Calculated properties

Formula, Space group, Case, Functional, Ballistic conductance per area (across the (001) plane) [×10¹⁵ S/m²], Ballistic conductance per area (across the (100) plane) [×10¹⁵ S/m²], Ballistic conductance per area (across the (010) plane) [×10¹⁵ S/m²], Ballistic conductance per area (across the (110) plane) [×10¹⁵ S/m²], Ballistic conductance per area (across the (101) plane) [×10¹⁵ S/m²], Ballistic conductance per area (across the (011) plane) [×10¹⁵ S/m²]
Ga9Pt2Y3, Immm, "r²SCAN geometry, a < b < c setting", HSE06, 0.247, 0.432, 0.388, 0.427, 0.415, 0.358